crystal & space group & case & method & remark & result \\
\hline
rhombohedral PbZnS$_{2}$ & R-3m & -4.5% (0001) biaxial strain & AM05 & - & hole mass (harmonic mean over directions) 0.418 m_e \\
monoclinic InAu$_{7}$O$_{4}$ & C2/m & - & PBE & doubtful: the gap is so narrow that the bands may be inverted & hole mass (harmonic mean over directions) 1.064 m_e \\
CdBeSSe & P3m1 & - & r2SCAN+rVV10 & - & hole mass (harmonic mean over directions) 0.435 m_e \\
MgSnO3 & P4mm & - & PBEsol & doubtful & hole mass (harmonic mean over directions) 2.219 m_e \\
trigonal Cu$_{2}$ClBr & P3m1 & - & GFN1-xTB (tight binding) & - & hole mass (harmonic mean over directions) 2.578 m_e; shear modulus (Hill average) 12.04 GPa; Young's modulus (Hill average) 33.65 GPa; elastic constant C11 71.11 GPa; elastic constant C12 46.98 GPa \\
CaSc2ZrO6 & P21/c & - & PBE & - & hole mass (harmonic mean over directions) 1.202 m_e \\
tetragonal HfZrO$_{4}$ & I4$_{1}$/a & - & rVV10 & doubtful & hole mass (harmonic mean over directions) 1.625 m_e \\
Ag3AsS3 & C2/c & -2% uniaxial strain along [001] & PBE+D3 & - & hole mass (harmonic mean over directions) 1.341 m_e \\
SnSi3O8 & P3m1 & - & LDA & - & hole mass (harmonic mean over directions) 1.858 m_e \\
Rb2Sn2O3 & R-3m & -0.5% biaxial strain in the (0001) plane & AM05 & doubtful: the differences between the cells may be largely numerical noise or rounding & hole mass (harmonic mean over directions) 0.247 m_e \\
cubic CsBr & Fm-3m & fixed CsCl cell & PW91 & doubtful & hole mass (harmonic mean over directions) 1.322 m_e \\
trigonal Sc$_{2}$Ge$_{2}$Te$_{5}$ & P-3m1 & -3% biaxial strain in (0001), no Poisson relaxation & LDA & - & hole mass (harmonic mean over directions) 0.643 m_e; energy relative to the unstrained cell 18.31 meV/atom; mean in-plane stress, positive in tension -3.861 GPa \\